First-principles data

Crystal; Case; Theory; ΔZPVE from isolated reactants to isolated products [eV]
low-cristobalite SiO2(101) carrying 4.9 single (Q³) SiOH groups per 100 Å²; "reaction O-SiHCl2* + OH → O-SiCl2(OH)* + H (ligand's substitution by a radical; following O-H* + SiHCl3 → O-SiHCl2* + HCl; the grafted Si is bonded to one O of the surface), computational cell spanning 1.63 nm^2"; r²SCAN+rVV10; -0.06